{"formula": "CH-covered Ru/Si-terminated RuSi(110) in the CsCl structure", "case": "0.97 nm² of surface per periodic cell", "xc": "rev-vdW-DF2", "surface work function at 12.3 adsorbates/nm² [eV]": 3.79, "average net Bader charge on each adsorbate at 12.3 nm^-2 [e]": -1.17}
{"formula": "single Pd atom on free-standing graphene with a six-atom vacancy (one ring removed) whose 6 edge atoms are each terminated by one F", "case": "adsorption minimum, periodically repeated 72-atom sheet", "xc": "r²SCAN+rVV10", "work function Φ from the vacuum level on the atom's side [eV]": 3.94}